DFT results

Crystal  Symmetry  System  Functional  E_vac − E_F [eV]
Y2BiO5  P21/c  (102) surface, ending in 2 Y over YBi  r2SCAN meta-GGA  3.58